PBE gives ScLuO3 (P-3m1) an electron band mass of 1.18 m0.

r²SCAN gives C (carbon) (Fd-3m) (-1% biaxial strain in the (001) plane) an electron band mass of 0.37 m0. Experiment gives unstrained C (diamond, Fd-3m) an electron mass of 0.386 m_e (single crystal, conductivity, time-resolved cyclotron resonance).